[phonons alone in PBEsol, at 300 K] Cu1 Si4 Ti2 in #63: electron mean free path at room temperature = 9.0 nm
[a thermal average over PBEsol's bands (fitted to HSE06's, with spin-orbit coupling)] Al1 Cu1 Se1 Te1 in #9: hole conductivity effective mass (HSE06 bands) = 0.603 m₀
[phonons alone in r2SCAN, at 300 K] ZrMoGe in Pnma: r2SCAN electron mean free path at room temperature, including any spin-orbit correction = 6.2 nm, ρph(300 K) from r2SCAN with any SOC correction = 39.59 μΩ cm
[Boltzmann equation in r2SCAN, with Al's mass set to 69.7] Al2SiTe in I-42d, temperature: 300, grain: 50, mass of: Al, mass: 69.7: orientationally averaged lattice thermal conductivity κ_lat with boundary scattering in 50 nm grains and the mass of one element changed (r²SCAN-BTE, T = 300 K) = 4.49 W/m·K